Simulation summary

r2SCAN+SOC run on Ru-Rh-Pd compound RuRh2Pd (R-3m), (11-20) slab, 5.4 Å thick finished: workfunction = 4.73 eV
TM run on LaPtGe3 (lanthanum platinum germanide) (I4mm), (100) slab, 9.0 Å thick finished: workfunction = 3.85 eV
r2SCAN run on Yb-Pd-Bi compound YbPdBi (F-43m), (110) slab, 4.7 Å thick finished: workfunction = 3.59 eV
LDA run on L12 ScRh3, (311) slab, 4.7 Å thick finished: workfunction = 4.52 eV
HSE06 run on Zr3NbS8 (zirconium niobium sulfide) (R-3m), nanosheet, layer count 2 finished: workfunction = 5.42 eV
PBEsol run on MnAu2Sn6 (Immm), (100) surface, 9.0 Å film finished: workfunction = 4.31 eV
HSE06 run on Y2Sc4Sn3O2 (yttrium scandium tin oxide) (I4/mmm), (101) slab, 4.3 Å thick finished: workfunction = 2.92 eV
LDA run on Y2RhAl4Ge2 (yttrium rhodium aluminum germanide) (I4/mmm), (001) slab, 9.8 Å thick finished: workfunction = 3.00 eV
PBEsol run on TiVGe (titanium vanadium germanide) (Pnma), (001) slab, 4.0 Å thick finished: workfunction = 4.45 eV
optB88-vdW run on Mo-Co-Al compound Mo3Co3Al2 (R32), (10-10) slab, 6.0 Å thick finished: workfunction = 4.43 eV
HSE06 run on Sc-Ru-Al compound Sc3Ru2Al (P4/mmm), (110) slab, 4.6 Å thick finished: workfunction = 3.97 eV
BLYP run on Hf-Mn-Ga compound Hf5Mn4Ga (P4/mmm), (110) slab, 6.7 Å thick finished: workfunction = 3.54 eV
HSE06 run on YPt2Cu (I4/mmm), (100) surface, 6.1 Å film finished: workfunction = 3.70 eV
HSE06 run on Ti2Rh4Ni2B (titanium rhodium nickel boride) (I4/mmm), (101) slab, 8.8 Å thick finished: workfunction = 5.15 eV
r2SCAN run on La-Pd-Au compound La3Pd2Au3 (Cmcm), (010) slab, 10.5 Å thick finished: workfunction = 2.81 eV
HSE03 run on Si2C (I41/amd), (110) surface, 5.7 Å film finished: workfunction = 5.13 eV